Task: estimate the PBEsol ΔSCF on r2SCAN+rVV10 geometries result for a surface Hf atom (bonded to 4 O, and to 2 Cl of the adsorbate; 0.8 Å below the adsorbate-free surface's top heavy atom) beside intact adsorbed BCl3 on bare monoclinic HfO2(001) (coverage 0.95 per nm²) (remark: its lab check passed, but had no case like this; the surface is metastable, as it has a lower form; at best metastable, as a reacted form is lower; a bond of the surface opens; less sure for a transition metal in a compound).
Answer: EB(Hf 4f7/2) − EB(substrate Hf 4f7/2) 0.31 eV